Within RPBE, a single Co adatom at a B step (with a triangular microfacet) of Zn(0001) (remark: the same calculation in r2SCAN+rVV10 missed its lab check on barriers; the adatom is metastable, as it's lower once it enters or rearranges the surface) is found to have a hopping barrier along the step's foot of 0.003 eV.
Within PBEsol, an isolated W atom adsorbed at the B-type ledge of Al(111) (triangular microfacet geometry) (remark: the same calculation in r2SCAN+rVV10 missed its lab check on barriers; the adatom is metastable, as it's lower once it enters or rearranges the surface; it may sink or react before it hops; the adatom is partly embedded, or the surface buckles under it) is found to have a hopping barrier along the step's foot of 0.346 eV.